Calculated properties

Within PET-OMAD-S (machine-learned potential), GeBi2Se2Te2 (space group R-3m) (remark: doubtful: it relaxed to a cell whose proportions differ from the given one's by over 8%) is found to have a shear modulus (Hill average) of 10.29 GPa, a Young's modulus (Hill average) of 28.66 GPa, an elastic constant C11 of 52.88 GPa, an elastic constant C12 of 36.17 GPa, an elastic constant C13 of 41.28 GPa and an elastic constant C33 of 63.87 GPa.

tetragonal V<sub>4</sub>WIn<sub>3</sub> (space group P4/mmm, No. 123) was studied in MACE-MPA-0 (machine-learned potential), where its shear modulus (Hill average) equals 47.33 GPa, its Young's modulus (Hill average) equals 124.6 GPa, its elastic constant C11 equals 164.2 GPa, its elastic constant C12 equals 92.60 GPa, its elastic constant C13 equals 95.10 GPa and its elastic constant C33 equals 131.7 GPa.

Within PET-OMat-S (machine-learned potential), rhombohedral LiFeHfZrO<sub>6</sub> (space group R3, No. 146) is found to have a shear modulus (Hill average) of 58.69 GPa, a Young's modulus (Hill average) of 153.0 GPa, an elastic constant C11 of 232.0 GPa, an elastic constant C12 of 112.1 GPa, an elastic constant C13 of 70.35 GPa and an elastic constant C33 of 208.6 GPa.

Within PET-OMat-S (machine-learned potential), orthorhombic AgCuNiSn (space group Pmmm, No. 47) is found to have a shear modulus (Hill average) of 34.34 GPa, a Young's modulus (Hill average) of 93.52 GPa, a Poisson's ratio (Hill average) of 0.362, a longitudinal speed of sound in a polycrystal of 4.102 km/s, a transverse speed of sound in a polycrystal of 1.909 km/s and an elastic Debye temperature of 257.4 K.

Within PET-OMat-S (machine-learned potential), tetragonal NbTa<sub>8</sub> (space group I4/mmm, No. 139) is found to have a shear modulus (Hill average) of 31.64 GPa, a Young's modulus (Hill average) of 89.82 GPa, an elastic constant C11 of 227.7 GPa, an elastic constant C12 of 164.6 GPa, an elastic constant C13 of 164.3 GPa and an elastic constant C33 of 228.1 GPa.

In experiments on TiC (Fm-3m), the shear modulus is 193.1 GPa, the Young's modulus is 450 GPa (fcc), the C11 is 513 GPa (halite, single crystal), the C12 is 113 GPa (cubic, single crystal, 298 K), the C44 is 178 GPa (single crystal, 298 K) and the Poisson's ratio is 0.19 (bulk value). Within PET-MAD-S 1.6 (machine-learned potential), rock-salt TiC is found to have a shear modulus (Hill average) of 177.7 GPa, a Young's modulus (Hill average) of 430.1 GPa, an elastic constant C11 of 500.7 GPa, an elastic constant C12 of 120.8 GPa, an elastic constant C44 of 170.0 GPa and a Poisson's ratio (Hill average) of 0.210.

cubic BeO<sub>2</sub> (space group Pa-3, No. 205) was studied in DFT-PBEsol, where its shear modulus (Hill average) equals 169.3 GPa, its Young's modulus (Hill average) equals 401.9 GPa, its elastic constant C11 equals 363.6 GPa, its elastic constant C12 equals 138.8 GPa and its elastic constant C44 equals 222.8 GPa.

cubic MnCo<sub>2</sub> (space group Fd-3m, No. 227) was studied in PET-OMat-S (machine-learned potential), where its shear modulus (Hill average) equals 51.39 GPa, its Young's modulus (Hill average) equals 139.0 GPa, its elastic constant C11 equals 196.6 GPa, its elastic constant C12 equals 136.8 GPa, its elastic constant C44 equals 73.83 GPa and its Poisson's ratio (Hill average) equals 0.352.

Within PET-OMat-S (machine-learned potential), monoclinic W<sub>5</sub>Mo<sub>7</sub> (space group P2/m, No. 10) is found to have a shear modulus (Hill average) of 126.9 GPa, a Young's modulus (Hill average) of 328.6 GPa, a Poisson's ratio (Hill average) of 0.295, a longitudinal speed of sound in a polycrystal of 5.624 km/s, a transverse speed of sound in a polycrystal of 3.032 km/s and an elastic Debye temperature of 400.3 K.

monoclinic MoZr<sub>5</sub>N<sub>5</sub> (space group C2/m, No. 12) was studied in PET-OMAD-S (machine-learned potential), where its shear modulus (Hill average) equals 94.39 GPa, its Young's modulus (Hill average) equals 247.0 GPa, its Poisson's ratio (Hill average) equals 0.308, its longitudinal speed of sound in a polycrystal equals 6.722 km/s, its transverse speed of sound in a polycrystal equals 3.538 km/s and its elastic Debye temperature equals 508.1 K.

Within MACE-MPA-0 (machine-learned potential), rhombohedral ordered ZnS<sub>0.25</sub>Te<sub>0.75</sub> (space group R3m, No. 160) is found to have a shear modulus (Hill average) of 20.43 GPa, a Young's modulus (Hill average) of 53.40 GPa, an elastic constant C11 of 76.81 GPa, an elastic constant C12 of 33.28 GPa, an elastic constant C13 of 25.51 GPa and an elastic constant C33 of 92.81 GPa.

monoclinic W<sub>4</sub>CoAl<sub>3</sub> (space group Cm, No. 8) was studied in PET-OMat-S (machine-learned potential), where its shear modulus (Hill average) equals 65.48 GPa, its Young's modulus (Hill average) equals 176.7 GPa, its Poisson's ratio (Hill average) equals 0.349, its longitudinal speed of sound in a polycrystal equals 4.826 km/s, its transverse speed of sound in a polycrystal equals 2.324 km/s and its elastic Debye temperature equals 315.5 K.

hexagonal Al<sub>2</sub>CuAgO<sub>4</sub> (space group P-6m2, No. 187) was studied in DFT-PBEsol, where its shear modulus (Hill average) equals 70.81 GPa, its Young's modulus (Hill average) equals 187.4 GPa, its elastic constant C11 equals 302.9 GPa, its elastic constant C12 equals 82.04 GPa and its elastic constant C13 equals 82.94 GPa.

rocksaline MgWN<sub>2</sub> was studied in PET-OMat-S (machine-learned potential), where its shear modulus (Hill average) equals 192.1 GPa, its Young's modulus (Hill average) equals 461.8 GPa, its elastic constant C11 equals 592.5 GPa, its elastic constant C12 equals 178.1 GPa, its elastic constant C13 equals 77.90 GPa and its elastic constant C33 equals 497.5 GPa.

tetragonal BeHgGe<sub>2</sub>As<sub>4</sub> (space group I-42m, No. 121) was studied in PET-MAD-S 1.6 (machine-learned potential), where its shear modulus (Hill average) equals 37.48 GPa, its Young's modulus (Hill average) equals 94.59 GPa, its elastic constant C11 equals 104.0 GPa, its elastic constant C12 equals 48.89 GPa, its elastic constant C13 equals 49.00 GPa and its elastic constant C33 equals 94.79 GPa.

tetragonal MnAu<sub>14</sub>Sn (space group P4/mmm, No. 123) was studied in MACE-MPA-0 (machine-learned potential), where its shear modulus (Hill average) equals 15.70 GPa, its Young's modulus (Hill average) equals 45.13 GPa, its elastic constant C11 equals 137.9 GPa, its elastic constant C12 equals 104.9 GPa, its elastic constant C13 equals 115.5 GPa and its elastic constant C33 equals 136.8 GPa.